Crystal & Symmetry & Functional & Result \\
\hline
Rh$_4$Ge$_3$P & #6 & DFT-r2SCAN & optical dielectric constant (real part, 633 nm) 15; imaginary part of the relative permittivity at 633 nm 21 \\
Au$_4$Zn$_3$Al & #139 & DFT-r2SCAN & lightness in the CIE L*a*b* color space 87; redness (a*) 1; CIE 1976 b* coordinate -2; CIELAB chroma C* 2 \\
La$_3$Pd$_2$Ge$_7$ & #10 & DFT-r2SCAN & interband ε$_2$ at 3 eV 15; interband ε$_2$ at 5 eV 7.8 \\
C$_6$H$_5$F$_3$N$_2$OS & #62 & r²SCAN+rVV10 shifted to the HSE06 gap & real part of the refractive index for E ∥ a at 589 nm 1.88; refractive index along the b axis at 589 nm 1.54; c-axis refractive index at 589 nm 1.96 \\
C18H8CuF4N2O4 & P-1 & r²SCAN+rVV10 shifted to the HSE06 gap & direct absorption onset at α = 1 μm⁻¹ 3.80 eV; calculated energy difference ΔE (absorption onset minus band gap) 0.09 eV; direct absorption onset at α = 10 μm⁻¹ 4.91 eV; α$_{dir}$(589 nm) 0.00 per μm; ideal solar conversion efficiency of a 0.5 micron thick PV cell without phonon-assisted absorption 0.2 % \\
Y2Ni15Cu2 & R-3m & DFT-r2SCAN & net spin moment 0.36 μB/atom \\
Rb$_2$BeGeSe$_4$ & #70 & r²SCAN+rVV10 shifted to the HSE06 gap & static index of refraction (electronic only) 2.10; ion-clamped dielectric constant 4.39; n at 589 nm 2.19; long-wavelength birefringence 0.149; 589 nm birefringence 0.170; ν$_d$ 15 \\
K$_3$Y$_3$PuS$_8$ & #166 & r²SCAN+rVV10 & electron mass m* in the basal (ab) plane 6.5 m_e \\